Computed values

Formula	Symmetry	Case	Functional	Remark	Result
wurtzite aluminum nitride	No. 186	Be–vacancy defect pair ($\mathrm{Be_{Al}}$–$\mathrm{V_{Al}}$), overall spin moment 0 μB when the defect charge is -2, 1 μB when it is -3	HISS	the spin is unsure; may be a broken-symmetry spin state; the pair isn't bound at some charges; this method missed its lab check	trap level E$_{t}$ − E$_{v}$ (2−/3−) 3.34 eV; trap depth E$_{c}$ − E$_{t}$ (2−/3−) 3.28 eV
O$_{2}$ adsorbed on Cl-terminated Ge(100)-(2×1) with one Cl per dimer atom	-	molecular adsorbate, areal density 0.78 nm⁻²	HSE06-D3//r2SCAN+rVV10	not checked against measurements; distant slab atoms move, so it may depend on the cell's size; at best metastable, as a reacted form is lower in r2SCAN+rVV10; a bond of the surface opens	electronic adsorption energy ΔE$_{ads}$, exothermic negative -0.02 eV
pristine W(110)	-	reaction MoCl5 → MoCl4* + Cl* at a full inhibitor layer of diethyl sulfide (bound by Et2S → C2H5S* + C2H5*; 2.7 per nm²), less one molecule per cell,, 1.48 nm² supercell, gas pressure 10 Pa	transition-state theory on optB88-vdW//r2SCAN+rVV10	not checked against measurements; no saddle was found; the inhibitors move aside, over an unknown barrier; the products lie above the transition state; with estimated vibrations	log10(forward TOF / s⁻¹) at 400 °C, without the back reaction 4.1
gaseous formaldehyde (HCHO)	-	C atom (bonded to 2 H and O), isolated molecule	r2SCAN+rVV10	-	bond distance R(C–H) 1.11 Å; bond distance R(C–O) 1.20 Å
near-interface Si dangling-bond defect (two Ge neighbors, one O neighbor) in HfO$_{2}$/SiO$_{2}$/strained Si$_{0.75}$Ge$_{0.25}$(001) (lattice-matched in plane to Si)	-	0.4 Å into the Si0.75Ge0.25 from interface 4, the lower (001) face of Si0.75Ge0.25 against SiO2, total charge 0, reaction: Si-H + HF → Si-F + H2	HSE06	one path at one site in one model; the molecule starts bonded to another atom; an end point may not be fully relaxed; not checked against measurements	E(initial) w.r.t. isolated passivated site (q = 0) + gas-phase HF -0.61 eV
isolated neutral Ne–Sr atom pair	-	lowest potential curve found, separated-atom asymptote set to zero	scalar-relativistic CCSD(T)	not checked against measurements	interaction energy ΔE$_{int}$ at 1.1 Å 47.37 eV; interaction energy ΔE$_{int}$ at 1.2 Å 32.90 eV; interaction energy ΔE$_{int}$ at 1.3 Å 22.80 eV; interaction energy ΔE$_{int}$ at 1.4 Å 15.67 eV; interaction energy ΔE$_{int}$ at 1.5 Å 10.67 eV; interaction energy ΔE$_{int}$ at 1.6 Å 7.228 eV
CrF$_{4}$ + F channel of gas-phase CrF$_{5}$ dissociation	-	-	ωB97M-V//ωB97X-D3(BJ)	not checked against measurements	bond dissociation energy (BDE) at 0 K 0.98 eV
Sn-substituted Hf$_{0.5}$Zr$_{0.5}$O$_{2}$ with the tetragonal P42/nmc structure and an Sn cation fraction of 12.5%	-	fully relaxed, single Hf$_{14}$Zr$_{14}$Sn$_{4}$O$_{64}$ SQS	r2SCAN+rVV10	-	mean atomic charge of Sn from Bader analysis 2.59 e; mean atomic charge of Hf from Bader analysis 2.74 e; mean atomic charge of Zr from Bader analysis 2.70 e; mean atomic charge of O from Bader analysis -1.35 e